Calculated properties

HfO2 (space group Pca21), interstitial O, net spin 0 μB at charge +2 and 1 μB at charge +1, in a metastable form at charge +2; DD-r2SCAN (remark: a lower electronic state was found; one charge is never the lowest (negative U); one vibration describes it poorly; such barriers missed their lab check, and real ones can be far lower); classical capture barrier from the configuration-coordinate curves (hole capture at charge +1): 0.42 eV